DFT results

Calculations on orthorhombic tridymite (silicon(IV) oxide) (space group C222_1) (+1.6% [100] uniaxial strain) with non-SCC DFTB (tight binding) yield an energy relative to the unstrained cell of 0.493 meV/atom and a uniaxial stress, positive in tension of 0.722 GPa.

With PBEsol, we obtain for O8Si2TiZr (space group Pmm2) an energy of formation of -2.7 eV/atom.